Calculated properties

LaZn7 (Immm) was studied in DFT (r2SCAN), where its mean Bader basin volume V_Bader of La equals 23.0 Å³ and its mean Bader basin volume V_Bader of Zn equals 16.7 Å³.
Rh5GeSi2 (Pbam) was studied in DFT (r2SCAN), where its mean Bader basin volume V_Bader of Rh equals 15.5 Å³, its mean Bader basin volume V_Bader of Ge equals 11.4 Å³ and its mean Bader basin volume V_Bader of Si equals 10.0 Å³.
CaMnF5 (P2_1/c) was studied in r2SCAN+U, where its mean Bader basin volume V_Bader of Ca equals 12.0 Å³, its mean Bader basin volume V_Bader of Mn equals 7.6 Å³ and its mean Bader basin volume V_Bader of F equals 15.9 Å³.
MnAu14Sb (Amm2) was studied in DFT (r2SCAN), where its mean Bader basin volume V_Bader of Mn equals 11.6 Å³, its mean Bader basin volume V_Bader of Au equals 18.2 Å³ and its mean Bader basin volume V_Bader of Sb equals 19.0 Å³.
Within r2SCAN+rVV10, C20H24CdCl2N4O10 (P-1) is found to have a mean Bader basin volume V_Bader of N of 12.6 Å³, a mean Bader basin volume V_Bader of H of 5.8 Å³, a mean Bader basin volume V_Bader of Cd of 15.5 Å³, a mean Bader basin volume V_Bader of C of 9.5 Å³, a mean Bader basin volume V_Bader of O of 16.9 Å³ and a mean Bader basin volume V_Bader of Cl of 5.4 Å³.
AgSnP14 (Pnma) was studied in DFT (r2SCAN), where its mean Bader basin volume V_Bader of Ag equals 22.4 Å³, its mean Bader basin volume V_Bader of Sn equals 28.6 Å³ and its mean Bader basin volume V_Bader of P equals 21.4 Å³.
Within DFT (r2SCAN), KTlF3 (P-1) is found to have a mean Bader basin volume V_Bader of K of 21.2 Å³, a mean Bader basin volume V_Bader of Tl of 22.6 Å³ and a mean Bader basin volume V_Bader of F of 17.5 Å³.
Within DFT (r2SCAN), Ag3CrTi3S8 (R-3m) is found to have a mean Bader basin volume V_Bader of Ag of 18.7 Å³, a mean Bader basin volume V_Bader of Cr of 9.5 Å³, a mean Bader basin volume V_Bader of Ti of 9.2 Å³ and a mean Bader basin volume V_Bader of S of 23.1 Å³.
Within DFT (r2SCAN), CuPaS3 (Cmcm) is found to have a mean Bader basin volume V_Bader of Cu of 12.9 Å³, a mean Bader basin volume V_Bader of Pa of 18.0 Å³ and a mean Bader basin volume V_Bader of S of 23.2 Å³.
Within DFT (r2SCAN), Fr2NbF6 (C2/m) is found to have a mean Bader basin volume V_Bader of Fr of 37.9 Å³, a mean Bader basin volume V_Bader of Nb of 10.2 Å³ and a mean Bader basin volume V_Bader of F of 16.3 Å³.
Within r2SCAN+rVV10, PrOI (P4/nmm) is found to have a mean Bader basin volume V_Bader of Pr of 18.8 Å³, a mean Bader basin volume V_Bader of O of 13.5 Å³ and a mean Bader basin volume V_Bader of I of 45.3 Å³.
Within DFT (r2SCAN), VW2B2 (P4/mbm) is found to have a mean Bader basin volume V_Bader of V of 8.9 Å³, a mean Bader basin volume V_Bader of W of 13.6 Å³ and a mean Bader basin volume V_Bader of B of 9.0 Å³.
TaRh5Ga4 (P4/mmm) was studied in DFT (r2SCAN), where its mean Bader basin volume V_Bader of Ta equals 14.2 Å³, its mean Bader basin volume V_Bader of Rh equals 16.5 Å³ and its mean Bader basin volume V_Bader of Ga equals 10.7 Å³.
Am4S7 (P-42m) was studied in DFT (r2SCAN), where its mean Bader basin volume V_Bader of Am equals 19.4 Å³ and its mean Bader basin volume V_Bader of S equals 23.7 Å³.
yttrium aluminium monoclinic (Y4Al2O9) was studied in DFT (r2SCAN), where its mean Bader basin volume V_Bader of Y equals 12.6 Å³, its mean Bader basin volume V_Bader of Al equals 3.6 Å³ and its mean Bader basin volume V_Bader of O equals 16.1 Å³.
BaYPd2P2 (P-3m1) was studied in DFT (r2SCAN), where its mean Bader basin volume V_Bader of Ba equals 25.9 Å³, its mean Bader basin volume V_Bader of Y equals 14.7 Å³, its mean Bader basin volume V_Bader of Pd equals 21.4 Å³ and its mean Bader basin volume V_Bader of P equals 22.8 Å³.
Within DFT (r2SCAN), CaZn2As2 (P-3m1) is found to have a mean Bader basin volume V_Bader of Ca of 13.9 Å³, a mean Bader basin volume V_Bader of Zn of 15.1 Å³ and a mean Bader basin volume V_Bader of As of 30.0 Å³.
Within DFT (r2SCAN), TaFeGa (Imma) is found to have a mean Bader basin volume V_Bader of Ta of 16.0 Å³, a mean Bader basin volume V_Bader of Fe of 12.8 Å³ and a mean Bader basin volume V_Bader of Ga of 13.8 Å³.
MgAu4In (Cmmm) was studied in DFT (r2SCAN), where its mean Bader basin volume V_Bader of Mg equals 5.8 Å³, its mean Bader basin volume V_Bader of Au equals 22.1 Å³ and its mean Bader basin volume V_Bader of In equals 15.4 Å³.
Ca2Mg3Ga2 (C2/m) was studied in DFT (r2SCAN), where its mean Bader basin volume V_Bader of Ca equals 16.1 Å³, its mean Bader basin volume V_Bader of Mg equals 17.0 Å³ and its mean Bader basin volume V_Bader of Ga equals 44.7 Å³.
Within r2SCAN+rVV10, LaAgSnSe3 (Cmcm) is found to have a mean Bader basin volume V_Bader of Ag of 20.2 Å³, a mean Bader basin volume V_Bader of La of 21.5 Å³, a mean Bader basin volume V_Bader of Sn of 24.4 Å³ and a mean Bader basin volume V_Bader of Se of 30.6 Å³.
Co4RhAl5 (P4/mmm) was studied in DFT (r2SCAN), where its mean Bader basin volume V_Bader of Co equals 17.9 Å³, its mean Bader basin volume V_Bader of Rh equals 20.9 Å³ and its mean Bader basin volume V_Bader of Al equals 5.0 Å³.
Within DFT (r2SCAN), Ca3Pt2As3 (Cmcm) is found to have a mean Bader basin volume V_Bader of Ca of 13.8 Å³, a mean Bader basin volume V_Bader of Pt of 27.2 Å³ and a mean Bader basin volume V_Bader of As of 26.5 Å³.
Y2Ga5 (C2/m) was studied in DFT (r2SCAN), where its mean Bader basin volume V_Bader of Y equals 16.9 Å³ and its mean Bader basin volume V_Bader of Ga equals 21.4 Å³.